DFT results

Q: What does DFT-PBEsol give for Be substituting for Fe (next to 4 Fe and 4 Ge) in Fe3Ge in Fm-3m (1 in 24)?
A: The N(E) within ~0.4 eV of EF is 0.887 states/eV per atom, the electron spin polarization in an energy window around EF is 7.85 %, the net spin magnetisation per cell is 37.09 μ_B and the maximum atom-resolved spin moment is 2.554 μ_B.

Q: What does MACE-MPA-0 (machine-learned potential) give for substitutional phosphorus on the sulfur site in AgCu₂GaS₄ in I4̄2m, #121 (1 in every 16 substituted)?
A: The substitution energy is 1.1 eV.

When bulk SiC (cubic, F-43m) is measured, the smallest direct gap is 6.0 eV (300 K).
Task: estimate the DFT-HSE06 result for a sheet of SiC (silicon carbide) in R3m, #160 (2L).
Answer: theoretical minimum vertical band gap 2.994 eV and harmonic mean of the directional hole effective masses 1.222 m_e

Task: estimate the SOGGA11 result for a neutral Hf interstitial in HfTiN in C2/m (36-atom cell, from the pure elements) (remark: doubtful: it includes the strain energy of another functional's geometry).
Answer: formation energy 9.2 eV

Q: What does DFT-r2SCAN give for Zn substituting for Sn (6-fold site) in Ir2PdSn4 in R-3m (1 in 16)?
A: The cell parameter a is 4.190 Å, the c lattice constant is 28.20 Å, the average distance from the dopant site to its 6 nearest neighbors is 2.766 Å and the lattice volume change on a per-atom basis is -0.912 %.

Q: What does DFT-PBEsol give for neutral interstitial palladium in CaPd₂Au₁₀ in P1̄, #2 (supercell of 26 atoms)?
A: The N(E) within ~0.4 eV of EF is 0.351 states/eV per atom.

Task: estimate the DFT-HSE06 result for Mg₃HfTi₂Pd₆ in Cmmm, #65.
Answer: N(E) within ~0.4 eV of EF 0.513 states/eV per atom

Task: estimate the DFT (LDA) result for a (100)-oriented surface of NbPd₄ in I4/m, #87 (thickness t = 15.6 Å).
Answer: N(E) within ~0.2 eV of EF 0.709 states/eV per atom